formula	space group	system	experiment	method	calculated bandgap energy [eV]
C15 TaV2	-	uniaxial strain ε = -2% along [110]	unstrained TaV2 (C-15, Fd-3m): band gap 0 eV (a metal, no gap)	HISS	0.0
BaMnWO6	#149	uniaxial strain ε = -1% along [11-20]	-	evGW@r2SCAN	4.6
α-quartz SiO2	P3221	+2.25% shear strain between [1-100] and [0001]	unstrained SiO2 (quartz, P3121): band gap 9.0 eV (approximate)	HSE06	7.7
TiVGe4	F222	-	-	HISS	0.0
Mg2CdSc6Hg3	#65	-	-	r²SCAN	0.0
Lu2PbBr2	#166	-	-	HSE06+D3(BJ)	0.2
ordered Sn0.5Ge0.5	#51	-	-	WC	0.0
Cu3Si2	#12	-	-	HSE06	0.0
MoPtSe4	P-6m2	-	-	rVV10	0.0
CaMgPt2O6	R3	-	-	HSE06	2.5
Sr3Y2O6	#139	-	-	HSE06	4.1
Tl2AgIrCl6	#164	-	-	HSE06	3.3
K5AuBr4	C2/m	-	-	evGW@r2SCAN	6.4
HfSn2S5Se	#156	-	-	GGA-PBEsol	0.6
Y2ZrN3	#164	-	-	HSE06	0.0
ordered MoS0.5Te1.5	#164	-	-	r²SCAN	0.0